{"compound": "tetragonal Ba6GeO10Si", "space_group": "No. 121", "system": "+0.5% (110) biaxial strain", "method": "r2SCAN meta-GGA", "remark": "doubtful", "m_h* (harmonic average over directions) [m₀]": 1.227}
{"compound": "zinc blende CSi", "method": "DFT-LDA", "m_h* (harmonic average over directions) [m₀]": 0.500, "experimental value": "hole mass = 0.45 m_e (3C)"}
{"compound": "monoclinic Li4N4NbSc", "space_group": "No. 10", "system": "constrained to the Li4YNbN4 lattice", "method": "r2SCAN meta-GGA", "m_h* (harmonic average over directions) [m₀]": 0.490}
{"compound": "HfZr3O8", "space_group": "P1", "method": "DFT (PBE)", "remark": "doubtful", "m_h* (harmonic average over directions) [m₀]": 2.691}
{"compound": "rhombohedral AlInO6Sc2", "space_group": "No. 146", "system": "(0001) biaxial strain, ε_∥ = +2%, ε_⊥ = 0", "method": "DFT (PBE)", "remark": "doubtful", "m_h* (harmonic average over directions) [m₀]": 1.375, "ΔE vs. the undeformed cell [meV/atom]": 11.78}
{"compound": "monoclinic AlGaO3", "space_group": "No. 8", "system": "+1% (100) biaxial strain", "method": "BLYP+D3(BJ)", "m_h* (harmonic average over directions) [m₀]": 3.485}
{"compound": "Y2GeSiO7", "space_group": "Cm", "method": "vdW-DF-cx", "remark": "doubtful", "m_h* (harmonic average over directions) [m₀]": 3.073}
{"compound": "cubic Se4TaTl3", "space_group": "No. 217", "method": "DFT (PBE)", "remark": "doubtful", "m_h* (harmonic average over directions) [m₀]": 0.806}
{"compound": "trigonal HfS4Sn", "space_group": "No. 156", "system": "under +1.5% shear between [1-100] and [11-20]", "method": "r2SCAN+D3(BJ)", "remark": "doubtful", "m_h* (harmonic average over directions) [m₀]": 0.933}
{"compound": "rock-salt AgCl", "space_group": "Fm-3m", "system": "+0.8% biaxial strain in the (111) plane", "method": "r2SCAN meta-GGA", "remark": "doubtful", "m_h* (harmonic average over directions) [m₀]": 0.706}
{"compound": "orthorhombic Hf2KO6Sc", "space_group": "No. 38", "method": "DFT (PBE)", "m_h* (harmonic average over directions) [m₀]": 1.819}
{"compound": "orthorhombic O4PbTi", "space_group": "No. 65", "system": "-1.2% (001) biaxial strain", "method": "DFT-LDA", "m_h* (harmonic average over directions) [m₀]": 1.689, "ΔE vs. the undeformed cell [meV/atom]": 3.572, "mean in-plane stress σ_∥ (positive = tensile) [GPa]": -3.696}
{"compound": "orthorhombic CaCo2O4", "space_group": "No. 59", "method": "DFT (PBE)", "remark": "doubtful", "m_h* (harmonic average over directions) [m₀]": 4.226}
{"compound": "tetragonal HfO6SnSr2", "space_group": "No. 123", "system": "pressure: 2 GPa", "method": "DFT (PBE)", "m_h* (harmonic average over directions) [m₀]": 1.276}
{"compound": "InGaS2", "system": "sheet, on the lattice of InGaSe2", "method": "r2SCAN meta-GGA", "remark": "doubtful", "m_h* (harmonic average over directions) [m₀]": 1.935}
{"compound": "Pb2HfSnO6", "space_group": "P4mm", "method": "DFT-LDA", "m_h* (harmonic average over directions) [m₀]": 1.013}
{"compound": "trigonal Mg3S5SeZn3", "space_group": "No. 156", "system": "-1.5% axial strain in the [11-20] direction", "method": "LAK", "m_h* (harmonic average over directions) [m₀]": 0.528}
{"compound": "Rb4KNaAu2O2", "space_group": "P4/mmm", "method": "DFT (PBEsol)", "m_h* (harmonic average over directions) [m₀]": 1.447}
{"compound": "c-HfO2", "method": "BLYP", "m_h* (harmonic average over directions) [m₀]": 0.727}
{"compound": "trigonal Al4SSe2Te", "space_group": "No. 156", "method": "PBE+D3(BJ)", "m_h* (harmonic average over directions) [m₀]": 0.310, "Hill-averaged shear modulus G_H [GPa]": 18.22, "polycrystalline Young's modulus (Hill) [GPa]": 45.54, "C11 [GPa]": 90.17, "C12 [GPa]": 23.66}
{"compound": "cubic SrZrO3", "space_group": "Pm-3m", "method": "r2SCAN meta-GGA", "remark": "doubtful", "m_h* (harmonic average over directions) [m₀]": 1.308}
{"compound": "tetragonal AlGaN3Sc", "space_group": "No. 107", "system": "-1% (001) biaxial strain", "method": "DFT (PBE)", "m_h* (harmonic average over directions) [m₀]": 0.317}
{"compound": "cubic HfS8Zr3", "space_group": "No. 215", "method": "DFT-LDA", "remark": "doubtful", "m_h* (harmonic average over directions) [m₀]": 0.558}
{"compound": "M'-O4TaY", "system": "+2% (010) biaxial strain", "method": "DFT-LDA", "m_h* (harmonic average over directions) [m₀]": 1.868}
{"compound": "monoclinic AlGaPSb", "space_group": "No. 8", "method": "DFT (PBE)", "m_h* (harmonic average over directions) [m₀]": 0.427}
{"compound": "orthorhombic HfO4Si", "space_group": "No. 69", "method": "DFT (PBEsol)", "remark": "doubtful", "m_h* (harmonic average over directions) [m₀]": 1.756}
{"compound": "Mg4Zn3O7", "space_group": "R-3m", "system": "+1.2% biaxial strain in the (0001) plane", "method": "DFT (PBE)", "m_h* (harmonic average over directions) [m₀]": 1.352, "ΔE vs. the undeformed cell [meV/atom]": 2.935, "mean in-plane stress σ_∥ (positive = tensile) [GPa]": 3.901}
{"compound": "rhombohedral GaIn2O6Sc", "space_group": "No. 146", "method": "DFT (PBE)", "remark": "doubtful", "m_h* (harmonic average over directions) [m₀]": 1.944}
{"compound": "LaBiAl2O6", "space_group": "P4/nbm", "method": "r2SCAN+rVV10", "m_h* (harmonic average over directions) [m₀]": 1.048}
{"compound": "trigonal AlGa2InO6", "space_group": "No. 164", "method": "DFT (PBEsol)", "m_h* (harmonic average over directions) [m₀]": 1.626}
{"compound": "monoclinic AsLi2PS6", "space_group": "No. 8", "system": "(100) biaxial strain, ε_∥ = +3%, ε_⊥ = 0", "method": "GLLB-SC", "remark": "doubtful", "m_h* (harmonic average over directions) [m₀]": 1.191}
{"compound": "hexagonal AlO6ScY2", "space_group": "No. 187", "method": "DFT (PBE)", "m_h* (harmonic average over directions) [m₀]": 1.513}